| crystal | space group | case | method | remark | result |
|---|---|---|---|---|---|
| Pt2CoW | No. 139 | - | HSE03 | - | near-Fermi-level density of states (DOS, window half-width ≈ 0.2 eV) 0.542 states/eV per atom; near-EF spin polarization -24.04 %; highest spin moment of any atom 2.281 μ_B |
| PtScMg(001) slab | No. 62 | 8.3 Å thick film | v2-sregTM | - | near-Fermi-level density of states (DOS, window half-width ≈ 0.2 eV) 0.659 states/eV per atom |
| Sn2InAu8(001) slab | No. 12 | 6.4 Å thick film | r2SCAN | - | near-Fermi-level density of states (DOS, window half-width ≈ 0.2 eV) 0.380 states/eV per atom |
| Ba2TaO4 | I4/mmm | (001) surface, 13.3 Å film | r2SCAN | - | near-Fermi-level density of states (DOS, window half-width ≈ 0.2 eV) 0.343 states/eV per atom |
| Al8Ir2Ge(010) slab | No. 12 | 21.4 Å thick film | PBEsol | - | near-Fermi-level density of states (DOS, window half-width ≈ 0.2 eV) 0.300 states/eV per atom |
| Ir6Zr2B(111) slab | No. 225 | 13.9 Å thick film | r2SCAN | - | near-Fermi-level density of states (DOS, window half-width ≈ 0.2 eV) 0.437 states/eV per atom |
| Cu2YSi2 | No. 139 | - | r2SCAN | - | near-Fermi-level density of states (DOS, window half-width ≈ 0.2 eV) 0.223 states/eV per atom |
| Al3RhLa3Ge2(10-10) slab | No. 189 | 6.2 Å thick film | r²SCAN+D3(BJ)-ATM+SOC | doubtful | near-Fermi-level density of states (DOS, window half-width ≈ 0.2 eV) 0.578 states/eV per atom |
| Pt2YBaP2 | No. 164 | - | r2SCAN | - | near-Fermi-level density of states (DOS, window half-width ≈ 0.2 eV) 0.213 states/eV per atom |
| Au3Y2La3(010) slab | No. 71 | 8.0 Å thick film | r2SCAN | - | near-Fermi-level density of states (DOS, window half-width ≈ 0.2 eV) 1.243 states/eV per atom |
| Sc4CNO2(100) slab | No. 139 | 4.5 Å thick film | PBEsol | doubtful | near-Fermi-level density of states (DOS, window half-width ≈ 0.2 eV) 0.315 states/eV per atom |
| RuRhAl2 | Fm-3m | (110) surface, 4.2 Å film | LDA | doubtful | near-Fermi-level density of states (DOS, window half-width ≈ 0.2 eV) 1.092 states/eV per atom |